First-principles data

Na₃ScF₆ (sodium hexafluoroscandate) (Ia-3) (face: (1 1 1)) was studied in r2SCAN+rVV10, where its surface energy of the lowest termination of (111) equals 0.54 J/m².